First-principles data

Tm5SiS5 [C2/m] by DFT-r2SCAN -> density 6.90 g/cm³, energy above competing phases -14 meV/atom, states at Fermi level 0.17 per eV per atom
Cd2Cr3IrSe8 [P4_332] by DFT-HSE06 -> theoretical band gap 1.41 eV
CdBeTe2 [Pca2_1] by DFT-HSE06 -> complexity factor of the holes in HSE06 1.0, hole mass in HSE06, in the lightest direction 0.40 mₑ, hole mass in HSE06, in the heaviest direction 0.77 mₑ, least vertical distance from the holes' band to the next, near its edge, in HSE06 0.02 eV, assured complexity factor of the holes in HSE06 1.0, assured density-of-states mass of the holes in HSE06 0.54 mₑ
GeV2O4(OH)2 [Pnma] by r2SCAN+U -> volume 9.6 Å³ per atom
Ti2W2Au2C3 [P-3m1], (0001) surface by DFT-r2SCAN -> work function 4.88 eV
Ta7B2C6 [P-3m1] by DFT-r2SCAN -> density 14.07 g/cm³, energy above competing phases 20 meV/atom, cohesive energy 8.27 eV/atom, states at Fermi level 0.31 per eV per atom
GdHf7HO15 [P1] by DFT-r2SCAN -> formation energy -3.59 eV per atom
(110)-oriented Cs2KGdH6 surface [Fm-3m] by DFT-r2SCAN -> ionization energy 4.61 eV
MnNb3O6 [P6322] by DFT-r2SCAN -> bulk modulus 132 GPa
LiBaO3 [C2/m] by a learned potential, harmonic, on a structure that the potential relaxed and DFT didn't -> lowest optical phonon at Γ (negative if imaginary) by a learned potential -76 cm⁻¹, highest phonon at Γ without the LO shift by a learned potential 886 cm⁻¹, lowest phonon among the waves that double the cell (negative if imaginary) by a learned potential -75 cm⁻¹, most imaginary phonon (negative, or 0 if there is none) by a learned potential -76 cm⁻¹, top of the phonon spectrum by a learned potential 889 cm⁻¹
Cs2AuTl2In4 [I4/mmm] by PBEsol, for its lowest face -> surface energy 0.07 J/m², work function 1.73 eV
KHf2S4 [P21/m], (201) surface by DFT-PBEsol -> surface energy 0.43 J/m²
(0001)-oriented AgPt2O4 surface [R-3m] by r2SCAN+rVV10 -> work function 5.75 eV
(110)-oriented B6AsP5 surface [C2] by DFT-r2SCAN (remark: may be polar) -> surface energy 2.00 J/m²
Ba2Al9 [Cmcm] by revTPSS -> theoretical band gap 0.00 eV
Mg6RhSn10SbO30 [Cm] by DFT-HSE06 -> theoretical band gap 2.41 eV